{"formula": "Zr₂Sn₂S₄SeTe₃", "sg": "Pm, no. 6", "case": "superlattice period 2 + 2", "xc": "SevenNet-0 (machine-learned potential)", "bulk modulus B [GPa]": 23}
{"formula": "CoPtPdNi", "sg": "Pmmm, no. 47", "xc": "EAM (force field)", "bulk modulus B [GPa]": 210}
{"formula": "W6ReMo", "sg": "Pmmm", "case": "2 + 2 superlattice", "xc": "MACE-MPA-0 (machine-learned potential)", "bulk modulus B [GPa]": 307}
{"formula": "La2SbF2Br", "sg": "P4mm", "xc": "GGA-PBE", "bulk modulus B [GPa]": 56}
{"formula": "In₂AlGaO₆", "sg": "P3̄m1, no. 164", "case": "superlattice period 2 + 2", "xc": "SevenNet-l3i5+D3(BJ) (machine-learned potential)", "bulk modulus B [GPa]": 178}
{"formula": "NaLiTaNbO₆", "sg": "R3, no. 146", "case": "superlattice period 1 + 1", "xc": "SevenNet-0 (machine-learned potential)", "bulk modulus B [GPa]": 97}
{"formula": "CrFe", "sg": "P4/nmm", "case": "2 + 2 superlattice", "xc": "SevenNet-0 (machine-learned potential)", "remark": "not the ground state", "bulk modulus B [GPa]": 242}
{"formula": "Pb₂Sn₂TeSSe₂", "sg": "P4/mmm, no. 123", "case": "superlattice period 1 + 1", "xc": "GGA-PBEsol", "bulk modulus B [GPa]": 53}
{"formula": "AlGaP2", "sg": "P-4m2", "case": "1 + 1 superlattice", "xc": "GGA-PBE", "bulk modulus B [GPa]": 80}
{"formula": "HfScN₂", "sg": "P4/nmm, no. 129", "case": "superlattice period 2 + 2", "xc": "SevenNet-l3i5 (machine-learned potential)", "bulk modulus B [GPa]": 231}
{"formula": "Y₂CF", "sg": "R3̄m, no. 166", "xc": "PET-MAD-S 1.6 (machine-learned potential)", "bulk modulus B [GPa]": 70}
{"formula": "Mo2TeSSe2", "sg": "R3m", "case": "1 + 1 superlattice", "xc": "PET-MAD-S 1.6+D3(BJ) (machine-learned potential)", "bulk modulus B [GPa]": 41}
{"formula": "MoRu₂Co", "sg": "P6̄m2, no. 187", "xc": "MACE-MPA-0 (machine-learned potential)", "bulk modulus B [GPa]": 286}
{"formula": "Ta2HfNbV2C4", "sg": "Pc", "case": "2 + 2 superlattice", "xc": "MACE-MPA-0 (machine-learned potential)", "bulk modulus B [GPa]": 252}
{"formula": "MgZnCd₂Se₄", "sg": "Pm, no. 6", "case": "superlattice period 1 + 1", "xc": "MACE-MPA-0+D3(BJ) (machine-learned potential)", "bulk modulus B [GPa]": 49}
{"formula": "TiSnO4", "sg": "P-421m", "case": "2 + 2 superlattice", "xc": "PET-OMat-S (machine-learned potential)", "bulk modulus B [GPa]": 185}
{"formula": "NaAuO", "sg": "Cmme, no. 67", "xc": "SevenNet-l3i5 (machine-learned potential)", "bulk modulus B [GPa]": 41}
{"formula": "WMoCSi", "sg": "P3m1, no. 156", "xc": "PET-OMat-S (machine-learned potential)", "bulk modulus B [GPa]": 259}
{"formula": "Al₂Ga₂P₂AsSb", "sg": "C2, no. 5", "case": "superlattice period 1 + 1", "xc": "PET-OMat-S (machine-learned potential)", "bulk modulus B [GPa]": 65}
{"formula": "MgZnCd₂O₄", "sg": "P4̄m2, no. 115", "case": "superlattice period 1 + 1", "xc": "SevenNet-0 (machine-learned potential)", "bulk modulus B [GPa]": 108}
{"formula": "RbKCl₂", "sg": "P4/mmm, no. 123", "case": "superlattice period 3 + 3", "xc": "PET-OMAD-S (machine-learned potential)", "bulk modulus B [GPa]": 20, "measured": "K0.5Rb0.5Cl (alloy, rock salt, Fm-3m): bulk modulus 16.9 GPa (300 K, adiabatic, from single-crystal constants, resonance)"}
{"formula": "HfTiCN", "sg": "P6̄m2, no. 187", "case": "superlattice period 2 + 2", "xc": "MACE-MPA-0 (machine-learned potential)", "bulk modulus B [GPa]": 238}
{"formula": "Ti2TaNbMo4", "sg": "P21/m", "case": "2 + 2 superlattice", "xc": "MACE-MPA-0 (machine-learned potential)", "bulk modulus B [GPa]": 213}
{"formula": "Y₂Au₂SnGe", "sg": "P3m1, no. 156", "case": "superlattice period 1 + 1", "xc": "PET-OMat-S (machine-learned potential)", "bulk modulus B [GPa]": 83}
{"formula": "In4AlGaN6", "sg": "Pm", "case": "1 + 1 superlattice", "xc": "GFN1-xTB (tight binding)", "bulk modulus B [GPa]": 83}
{"formula": "Sc₂TaNbO₈", "sg": "Cmmm, no. 65", "case": "superlattice period 1 + 1", "xc": "GGA-PBE", "bulk modulus B [GPa]": 185}
{"formula": "HfZrTi₂N₂", "sg": "P2₁, no. 4", "case": "superlattice period 2 + 2", "xc": "PET-MAD-S 1.6 (machine-learned potential)", "bulk modulus B [GPa]": 178}
{"formula": "TaSnC₂", "sg": "P6₃mc, no. 186", "xc": "PET-MAD-S 1.6 (machine-learned potential)", "bulk modulus B [GPa]": 172}
{"formula": "Nb₂Re", "sg": "Fmmm, no. 69", "xc": "MACE-MPA-0 (machine-learned potential)", "bulk modulus B [GPa]": 266}
{"formula": "NiPd", "sg": "P6̄m2, no. 187", "case": "superlattice period 1 + 1", "xc": "MEAM (force field)", "bulk modulus B [GPa]": 185}
{"formula": "PdPtNi₂Ge₄", "sg": "Pm, no. 6", "case": "superlattice period 1 + 1", "xc": "PET-OMat-S (machine-learned potential)", "bulk modulus B [GPa]": 131}
{"formula": "TiW₂VC₂", "sg": "Pm, no. 6", "xc": "PET-MAD-S 1.6 (machine-learned potential)", "bulk modulus B [GPa]": 267}